DFT results

At the HSE06@PBE level, Va_Te⁰ in a sheet of Ga1 In1 Se1 Te1 (supercell of 36 atoms) (remark: doubtful) shows an ionization potential (IP) of 5.52 eV.

At the r2SCAN meta-GGA level, Ge1 Si10 Sn1 (space group #8) shows a computed maximum gap around the Fermi energy of 0.368 eV and a computed HOMO-LUMO energy gap ΔEHL of 0.368 eV.

At the DFT (PBEsol) level, F6 K1 Na1 V1 (space group #216) shows a maximum spin magnetic moment on a single atom of 0.953 Bohr magnetons.

At the HSE06 hybrid DFT level, the (1 0 0) face of O4 Si1 Ti1 (space group #65) (thickness t = 15.6 Å) shows a computed Eg (direct) of 2.473 eV.

According to PET-OMat-S (machine-learned potential), a sheet of Mn2AsPS6 (remark: doubtful: the cell and its end members may not have kept one structure) has an enthalpy of mixing from the two-dimensional end members MnPS3 and MnAsS3 of the same structure type of -6.038 meV per atom.

According to DFT (PBE), the (0 0 1) face of Ag2 Sc1 (space group #139) (thickness t = 13.5 Å) has a work function of 4.40 eV.

At the r2SCAN+rVV10 level, Sc substituting for Pb in PbTi3O8 (space group Cmmm) (1 in 4) shows a computed maximum gap around the Fermi energy of 1.535 eV and a computed HOMO-LUMO energy gap ΔEHL of 0.000 eV.

According to DFT (PBEsol), a neutral Rb interstitial in Cs3Rb3Cl3IBr2 (space group Cmm2) (36-atom cell) has a maximum host-atom displacement Δr_max of 1.408 angstrom.

According to optB86b-vdW, the (11-20) face of Ge1 Pt2 Si1 Ti2 (space group #160) (thickness t = 10.4 Å) has a CBM depth below vacuum of 4.30 eV.

According to rVV10, Al7SnSe6S2 (space group Cm) (far pair) (remark: doubtful: the reference from which the result counts may be unsound) has a pair binding energy (negative = bound) of -0.015 eV.

At the PBE+D3(BJ) level, an atomically thin sheet of Ga6 S2 Se1 Te3 (remark: doubtful) shows an ionization potential (IP) of 5.53 eV.

According to DFT (PBE), the (1 1 1) face of L12 AuCu3 (thickness t = 10.9 Å) has a work function of 4.85 eV.

According to r2SCAN meta-GGA, the (001) surface of BaH2 (space group Pnma) (3.9 Å film) has an ionization potential (IP) of 3.91 eV.

At the DFT (PBEsol) level, the (0001) face of As2 Cd2 Eu1 (space group #164) (thickness t = 7.1 Å) shows a specific surface energy of 0.54 J m-2.

At the DFT (PBE) level, the (11-20) surface of Sn3Se2Te (space group P-3m1) (8.7 Å film) shows a computed Eg of 0.76 eV.

According to DFT (PBE), Va_As⁰ (site 1 of 5) in ordered In0.4Al0.6As (space group #8) (30-atom supercell, referenced to the pure elements) (remark: doubtful: it includes the strain energy of another functional's geometry) has an E_form of 3.67 eV.

According to DFT (PBEsol), the (10-10) face of As1 K1 Sn1 (space group #186) (thickness t = 10.7 Å) has a specific surface energy of 0.60 J m-2.

According to DFT (PBE), ordered Zr0.75Ti0.25O2 (space group #121) (remark: doubtful: it includes the strain energy of another functional's geometry) has a formation energy per atom of -3.31 eV per atom.

At the DFT (PBE) level, the (1 1 0) face of Ca1 Cl2 (space group #225) (thickness t = 7.0 Å) shows a computed Eg (direct) of 4.289 eV. Measurements on bulk Ca1 Cl2 (Pnnm) find a band gap of 10.5 eV (single crystal, XPS and quantum yield).

According to r2SCAN meta-GGA, the (1 1 0) face of zincblende InAs (thickness t = 10.9 Å) has an ionization potential (IP) of 5.11 eV. Measurements on it find an ionisation energy of 5.37 eV (single crystal, (110) face, 1x1 surface).

According to PBE+D3, Va_Ag⁰ in Ag1 Al2 Cu1 O4 (space group #187) (32-atom supercell, referenced to the pure elements) (remark: doubtful: it includes the strain energy of another functional's geometry) has an E_form of 1.04 eV.

According to DFT (PBE), Va_B⁰ in B1 N1 (space group #119) (biaxially strained by -2% in the (001) plane, supercell of 32 atoms, nitrogen-rich) has an E_form of 5.39 eV.

According to r2SCAN meta-GGA, the (0 0 1) face of C54 TiSi2 (thickness t = 6.4 Å) (remark: doubtful: it includes the strain energy of another functional's geometry) has a specific surface energy of 2.01 J m-2.

At the DFT-LDA level, a (11-20) film of SbAs (about 10 Å thick, with P for the outermost Sb) shows an average nearest-neighbor distance ⟨dNN⟩ of 2.433 angstrom, a thickness between the outermost atoms of 7.713 angstrom and a nearest-neighbour distance from a substitution site to the rest of the slab of 2.226 angstrom.